DFT results

HgZnSSe (P63mc)
functional: MACE-MPA-0 (machine-learned potential)
formation energy: -0.45 eV per atom

VAsSiO (Pmma)
functional: LDA
remark: doubtful: it includes the strain energy of another functional's geometry
formation energy: -0.86 eV per atom

trigonal CsInCdCl6 (P312)
functional: MS1
electron effective mass: 0.76 electron masses

tetragonal Zr2WSi2 (P4/mbm), +1.6% biaxial strain in the (001) plane
functional: LAK
density of states within about 0.2 eV of the Fermi level: 0.289 states/eV per atom

rhombohedral MnAg4Sn (R3m)
functional: PBEsol
density: 9.057 g/cm³
mean distance to the nearest neighbour: 2.844 Å
lattice constant a: 5.386 Å
lattice constant c: 13.25 Å
mean distance from the Ag site to its 6 nearest neighbours: 2.697 Å

C18H18Br2N2O2 (P-1)
functional: mTASK
electron effective mass: 3.01 electron masses

BaSrSe2O8 (P-3m1), on the lattice of BaSrS2O8
functional: PBEsol
calculated smallest direct gap: 3.831 eV

cubic InV4NiSe8 (F-43m)
functional: PBEsol
formation energy: -0.63 eV per atom

orthorhombic TaSiC2 (Pmm2)
functional: LAK
density of states within about 0.2 eV of the Fermi level: 0.276 states/eV per atom

tetragonal La3Ni2O6 (I4/mmm), +1.2% biaxial strain in the (001) plane
functional: PBEsol+DMFT
calculated band gap: 0.00 eV

orthorhombic AgZn5 (Cmmm), -2.4% biaxial strain in the (001) plane
functional: PBEsol
remark: doubtful
energy relative to the unstrained cell: 8.042 meV/atom

Hf2WS5Te (P3m1)
functional: LDA
remark: doubtful: it includes the strain energy of another functional's geometry
formation energy: -1.12 eV per atom